Calculated properties

Within r²SCAN+U+rVV10, Bi1 Cr1 O4 (P2/c) is found to have a per-atom electron population of the occupied O(2p) states of 4.8 and an O 2p-band center vs. EF (occupied states) of -4.35 eV. Within r²SCAN+rVV10, C13H17NO3S3 (P-1) is found to have a per-atom electron population of the occupied N(2p) states of 3.8, a barycentre of the filled part of the N 2p band referenced to the valence band edge Ev of -5.62 eV, a per-atom electron population of the occupied S(3p) states of 3.2 and a barycentre of the filled part of the S 3p band referenced to the valence band edge Ev of -3.72 eV. Within DFT (r2SCAN), Ba1 In1 Ir1 (C2/m) is found to have a per-atom electron population of the occupied Ba(5p) states of 5.9, a Ba 5p-band center vs. EF (occupied states) of -13.66 eV, a per-atom electron population of the occupied Ir(5d) states of 8.2, an Ir 5d-band center vs. EF (occupied states) of -2.43 eV, a per-atom electron population of the occupied In(5s) states of 1.5 and an In 5s-band center vs. EF (occupied states) of -5.35 eV. RbCdBrCl2 (P4/mmm) was studied in r²SCAN+rVV10, where its per-atom electron population of the occupied Cl(3p) states equals 5.7 and its barycentre of the filled part of the Cl 3p band referenced to the valence band edge Ev equals -1.56 eV. Ga1 Ge3 Se4 Y8 (R-3m) was studied in r²SCAN+rVV10, where its per-atom electron population of the occupied Ge(4s) states equals 1.4, its Ge 4s-band center vs. EF (occupied states) equals -7.96 eV, its per-atom electron population of the occupied Ge(4p) states equals 3.2, its Ge 4p-band center vs. EF (occupied states) equals -1.51 eV, its per-atom electron population of the occupied Se(4p) states equals 4.6 and its Se 4p-band center vs. EF (occupied states) equals -4.18 eV. Within r²SCAN+rVV10, Cr1 Cu2 K2 Te4 (C2/m) is found to have a per-atom electron population of the occupied Te(5s) states of 1.8, a Te 5s-band center vs. EF (occupied states) of -11.07 eV, a per-atom electron population of the occupied Te(5p) states of 4.8 and a Te 5p-band center vs. EF (occupied states) of -2.58 eV. SrCuVSe3 (P21/m) was studied in DFT (r2SCAN), where its per-atom electron population of the occupied Cu(3d) states equals 9.7, its Cu 3d-band center vs. EF (occupied states) equals -2.61 eV, its per-atom electron population of the occupied V(3d) states equals 3.7, its V 3d-band center vs. EF (occupied states) equals -1.67 eV, its per-atom electron population of the occupied Se(4p) states equals 5.0 and its Se 4p-band center vs. EF (occupied states) equals -3.25 eV. Within DFT (r2SCAN), Fe6 Ge6 Ni1 (Immm) is found to have a per-atom electron population of the occupied Ge(4p) states of 3.0 and a Ge 4p-band center vs. EF (occupied states) of -4.22 eV.